DFT results

* oxygen vacancy in TiN(001)/m-HfO₂(010)/TiN(001) stack with 3.7 extra O atoms per nm², 6.7 Å from the electrode's outer plane at interface 1, in the monoclinic HfO2, at a site bonded to 3 Hf, 9.4×10¹³ per cm²: r2SCAN (remark: one site in one model; includes a wider rearrangement of the stack; a lone defect's would differ; not checked against measurements) formation energy with the electron reservoir at the electrode Fermi level and O₂ molecules as the atomic reservoir 5.60 eV, energy of O uptake by the electrode from this site onto an interior N site, the N relocating towards or into the interface (negative when downhill) 6.52 eV, ΔE_scav for O from this site into a N vacancy already present in the electrode (< 0 favourable) 1.25 eV, energy cost of taking O from this site to the nearer interface (negative = energy gain) 3.28 eV
* dissociation of GeF₃Br into GeF₃ and Br in the gas phase: CCSD(T)//ωB97X-D3(BJ) (remark: not checked against measurements) ΔE_diss(0 K) 3.46 eV
* gas-phase reaction MoF5 + SiH4 → MoHF4 + SiH3F: transition-state theory on r2SCAN-D4//PBE0-D3(BJ) (remark: not checked against measurements) log10 k_eff (s⁻¹) per molecule at 100 Pa co-reactant pressure and 200 °C -2.4, log10 k_eff (s⁻¹) per molecule at 100 Pa co-reactant pressure and 300 °C -1.6, log10 k_eff (s⁻¹) per molecule at 100 Pa co-reactant pressure and 400 °C -0.9
* bare NiSi(010), in the setting Pnma, whose b is the shortest axis versus amorphous SiO2 with 4.1 OH per nm², initial uptake of HfCl4 after the inhibitor (dimethylamino)trimethylsilane (100 Pa; a layer with a one-molecule gap in each cell wherever it stays, which leaves NiSi(010) with none), precursor at 10 Pa: transition-state theory on rev-vdW-DF2//r2SCAN+rVV10 (no better than guessing on published processes) (remark: this method missed its lab check on sticking probabilities; first steps on ideal surfaces, not a film's selectivity; one patch of a glass that a learned potential made; the limits are for a further step that takes 1 s or no time; the slab has a lower form; this approach missed its lab check on selectivity; uptake on NiSi(010) may be too high; uptake on SiO2 may be too high) lower limit of log10 of the uptake rate on NiSi(010) over that on SiO₂ at 250 °C -2.1, upper limit of the common logarithm of the ratio of the uptake rate on the (010) surface of NiSi to that on SiO₂ at 250 °C 3.4
* Cu(111) with Ag in a quarter of its top layer: r2SCAN+rVV10 (remark: the added element's arrangement is assumed) work function φ 4.86 eV
* AlFI_ads → AlI_ads + F_ads on aluminum-terminated Al₃Ti(110): harmonic transition-state theory on r2SCAN+rVV10//rev-vdW-DF2 (remark: the same calculation in rev-vdW-DF2 missed its lab check on barriers) 200 °C forward rate constant, log10(k/s⁻¹) 6.0, 300 °C forward rate constant, log10(k/s⁻¹) 7.2, 400 °C forward rate constant, log10(k/s⁻¹) 8.1, base-10 logarithm of the per-site reverse rate constant in s⁻¹ at 300 °C and unit coverages 11.3
* non-crystalline Y₂Si₂O₇, reaction Si-O + H2O → Si-OH + H-O of one molecule with one Si-O bond, at one 1.62 Å bond picked for a low transition state, with the attacked Si bonded to 4 O, and the leaving O to 1 Si and 2 Y at angles of 94° and 126° to the bond: r2SCAN+rVV10 (remark: a learned potential made the glass; other bonds change too) change in zero-point energy on forming the prereaction complex from the gas-phase molecule and the empty glass 0.11 eV
* bimolecular surface reaction of Al(CH₃)₃ and MoO₂I₂ adsorbates to Al(CH₃)₃I and MoO₂I adsorbates on the (321) face of molybdenum: RPBE//rev-vdW-DF2 (remark: this method puts whole depositions too far uphill) reaction energy with each species adsorbed separately 1.06 eV
* amorphous SiO2 with 4.1 OH per nm², reaction OH* + Si(nBu)(OH)3 → C4H11O3Si* + H2O (Si(nBu)(OH)3 = butyltrihydroxysilane), 1.45 nm² cell, gas at 10 Pa: transition-state theory on HSE06-D3(BJ)//r2SCAN+rVV10 (remark: r2SCAN+rVV10 missed its lab check on sticking probabilities; one patch of a glass that a learned potential made; the adsorbed and transition states count from slightly different forms of the surface; the reference surface relaxed to a lower form; the slab has a lower form; with estimated vibrations) Arrhenius activation energy at 250 °C, relative to the adsorbed state 1.37 eV, log10 of the rate constant from the adsorbed state in s⁻¹ at 250 °C 0.2
* Ta-doped InGaZnO₄ (R3m, 11.1% of Ga sites substituted, 1.4×10²¹ cm⁻³), crystal with Ga and Zn in separate layers, periodic array of neutral dopants, at the undoped r2SCAN lattice, no spin-orbit coupling: HSE06 on r2SCAN geometries (remark: this method missed its lab check) height of the Fermi level above the valence band top 4.772 eV, energy upshift ΔE of the fundamental absorption edge 1.784 eV, optical effective mass of the conduction electrons 0.608 m_0, unscreened plasma energy ħω_p 2.49 eV
* gaseous Ni(CO)(PMe3), name: carbonyl(trimethylphosphine)nickel: binary-encounter-Bethe (BEB) theory on Hartree-Fock orbitals with an ωB97M-V threshold (remark: not checked against measurements; its ionization threshold is unsure; Hartree-Fock's electronic state may differ from DFT's) Maxwellian electron-impact ionization rate coefficient at T_e = 2 eV 7.9e-16 m³/s, Maxwellian electron-impact ionization rate coefficient at T_e = 3 eV 4.3e-15 m³/s, Maxwellian electron-impact ionization rate coefficient at T_e = 5 eV 2.3e-14 m³/s, Maxwellian electron-impact ionization rate coefficient at T_e = 10 eV 1.2e-13 m³/s
* non-crystalline In–Ga–Zn oxide with [In]:[Ga]:[Zn] = 4:1:1, Zn atom (bonded to 4 O; 3.46 Å from the defect) at an O vacancy (charge 0; the missing O was bonded to 1 In, 1 Ga and 2 Zn; nearest metals Ga at 1.6 Å, In at 1.7 Å, Zn at 2.4 Å, Zn at 2.5 Å and Zn at 3.5 Å): r2SCAN (remark: such values missed their lab check; a learned potential made the glass) C_Q(⁶⁷Zn) -28.7 MHz, quadrupolar asymmetry parameter η_Q 0.69
* non-crystalline AlOF, reaction Al* + 3 F* + HNMe2(g) → Al vacancy + AlF2(NMe2)(g) + HF(g) at a top Al atom (originally bonded to 4 F and 2 O), in a rebuilt form of the surface, 1.39 nm² cell: RPBE//r2SCAN+rVV10 (remark: r2SCAN+rVV10 missed its lab check on which materials etch; one site of one small amorphous model) overall reaction energy per removed atom 3.96 eV
* gaseous CH2FO, name: fluoromethoxy radical: binary-encounter-Bethe (BEB) theory on Hartree-Fock orbitals with an ωB97M-V threshold total electron-impact ionization cross section at the peak 4.45 Å²
* gaseous SnCpMe3⁺, doublet, cation of: (cyclopentadienyl)trimethyltin: ωB97X-D3(BJ) zero-point vibrational energy 5.217 eV
* low-density non-crystalline InGaZnO₄ (mass density 4.75 g/cm³), O atom (bonded to 2 In and 2 Zn at 2.10 to 2.37 Å), defect-free, quenched sample 2: r2SCAN with semicore states (remark: such values missed their lab check; a learned potential made the glass) nuclear quadrupole coupling constant C_Q of ¹⁷O -2.04 MHz
* hydroxylated MgO(111), with 13.1 bridging OH per nm², after replacing 13.1 OH per nm² by Cl, reaction OH(surface) + 1/2 Cl2(g) → Cl(surface) + 1/2 O2(g) + 1/2 H2(g), 0.92 nm² cell: r2SCAN+rVV10 (remark: not checked against measurements; a rebuilt layer, which a real surface needn't reach) cumulative average reaction energy up to this coverage, starting from zero 1.88 eV
* non-crystalline In–Ga–Zn oxide with [In]:[Ga]:[Zn] = 3:1:1, O atom (bonded to 1 Ga and 2 Zn; 2.68 Å from the defect) at an O vacancy (charge +2; the missing O was bonded to 1 In and 3 Zn; nearest metals Zn at 2.2 Å, Zn at 2.6 Å, In at 2.7 Å, Zn at 2.7 Å and Zn at 3.3 Å): r2SCAN (remark: such values missed their lab check; a learned potential made the glass) nuclear quadrupole coupling constant C_Q of ¹⁷O -4.02 MHz, quadrupolar asymmetry parameter η_Q 0.87
* an adatom of Cu on free-standing monolayer 2H-MoS2: HSE06 (remark: such sites, shapes and spins missed their lab check) total magnetic moment (spin only) in charge state +1 0.0 μ_B, Cu–S bond length to the nearest neighbor (q = +1) 2.26 Å, perpendicular height of the Cu atom above the sheet's outermost atomic plane for q = +1 1.26 Å, Bader charge of the Cu atom in charge state +1 0.60 e, total magnetic moment (spin only) in charge state 0 1 μ_B, Cu–S bond length to the nearest neighbor (q = 0) 2.27 Å
* gas-phase dissociative ionization e⁻ + TiCl(OEt) → TiCl + OEt⁺ (rearranged) + 2 e⁻: PBE0-D3(BJ)//ωB97X-D3(BJ) (remark: not checked against measurements) 0 K thermochemical threshold energy 11.01 eV
* gas-phase ion-pair formation e⁻ + MoCpH(CO) → MoCpH⁻ + CO⁺ + e⁻: PBE0-D3(BJ)//ωB97X-D3(BJ) (remark: not checked against measurements) 0 K thermochemical threshold energy 15.04 eV
* non-crystalline In–Ga–Zn oxide with [In]:[Ga]:[Zn] = 4:2:3, O atom (bonded to 1 In, 1 Ga and 1 Zn at 1.83 to 2.10 Å) (the higher in coupling of 2 such), defect-free, quenched sample 6: r2SCAN (remark: such values missed their lab check; a learned potential made the glass) nuclear quadrupole coupling constant C_Q of ¹⁷O 5.25 MHz, quadrupolar asymmetry parameter η_Q 0.73
* a-Al₂O₃ with an OH site density of 7.2 sites/nm², tetrakis(dimethylamido)molybdenum adsorbed on a full inhibitor layer of aniline (bound by aniline + OH* → C6H6N* + H2O; 4.5 per nm²), 1.11 nm² cell: r2SCAN+rVV10 (remark: one patch of a glass that a learned potential made; the slab has a lower form) closest-contact distance r_min from adsorbate H to inhibitor H 2.19 Å, precursor Mo height above the top non-hydrogen atom of the undisturbed layer 3.4 Å, net charge of the adsorbed molecule by Bader charge analysis 0.01 e
* gas-phase reaction SiH3(CH2SiMe3) → SiH2 + SiMe4: transition-state theory on PBE0-D3(BJ) (remark: not checked against measurements) log10 of the high-pressure-limit rate constant in s⁻¹ at 200 °C -17.6, log10 of the high-pressure-limit rate constant in s⁻¹ at 300 °C -12.2, log10 of the high-pressure-limit rate constant in s⁻¹ at 400 °C -8.4
* EI fragmentation Mo(C₂H₄)(CO)₂ + e⁻ → [CO]⁺ + Mo(C₂H₄)(CO) + 2e⁻ (gas phase): B2GP-PLYP-D3(BJ)//ωB97X-D3(BJ) (remark: not checked against measurements; a ground state's spin is unsure) 0 K thermochemical threshold energy 16.60 eV
* dissociation of Rh(hfac)(CO)* into Rh(CO)* and hfac* on Rh(111), hfac: hexafluoroacetylacetonate: RPBE//rev-vdW-DF2 barrier height from the adsorbed reactant to the transition state 0.81 eV
* polar orthorhombic (Pca21) Hf0.5Zr0.5O2 with La on 12.5% of the cation sites and F on 6.25% of the anion sites, stress-free, one quasi-random Hf14Zr14La4O60F4 cell, uniform polarization reversal through the tetragonal structure: r2SCAN (remark: the same calculation in r2SCAN+rVV10 missed its lab check; the tetragonal structure is distorted; real films switch at far lower fields) forward intrinsic coercive field (maximum-slope estimate from the switching path) 11.7 MV/cm, homogeneous-switching coercive field from the path's steepest slope, backward 5.2 MV/cm
* Y-Rh-Ga compound Y₃Rh₃Ga₈ (space group Immm), r2SCAN structure, axes a < b < c: r2SCAN ballistic conductance per unit area across the (001) plane 0.269 ×10¹⁵ S/m², ballistic conductance per unit area across the (100) plane 0.382 ×10¹⁵ S/m², ballistic conductance per unit area across the (010) plane 0.423 ×10¹⁵ S/m², ballistic conductance per unit area across the (110) plane 0.390 ×10¹⁵ S/m², ballistic conductance per unit area across the (101) plane 0.380 ×10¹⁵ S/m², ballistic conductance per unit area across the (011) plane 0.382 ×10¹⁵ S/m²
* 4H-carborundum (space group P6₃mc), nearest-neighbor Mg_{Si}–Cᵢ pair, 4H polytype, charge -2, Cs symmetry, local vibrational mode: the 3rd highest of 3, in a phonon gap: HSE06 at r2SCAN's lattice (remark: its lab check passed, but had no case like this) ν_harm 666 1/cm
* MgO (rock salt), (001) film clamped to the lattice of TiN, space group Fm-3m, pseudocubic axes a ≤ b: PBEsol (remark: the same calculation in PBEsol on the r2SCAN+rVV10 structure missed its lab check; functionals give different space groups) electronic contribution to the permittivity along a 3.17, high-frequency dielectric constant along b 3.17, clamped-ion dielectric constant in the c direction 3.18
* non-crystalline In–Ga–Zn oxide with [In]:[Ga]:[Zn] = 2:3:1, O atom (bonded to 1 In, 1 Ga and 2 Zn at 1.88 to 2.33 Å), defect-free, quenched sample 2: HSE06 on r2SCAN geometries (remark: such values missed their lab check; a learned potential made the glass) nuclear quadrupole coupling constant C_Q of ¹⁷O 2.60 MHz
* unpassivated, adsorbate-free Si(001) surface, 2×1, reaction AsH3(g) → AsH2* + H* (dissociative adsorption; AsH2 goes to the Si atom and H to the Ge atom) at neighbouring atoms of two dimers in one row (bare Si and bare Ge), 2.36 nm² cell: RPBE//r2SCAN+rVV10 (remark: not checked against measurements) energy of adsorption before reaction, with negative values for bound states -0.39 eV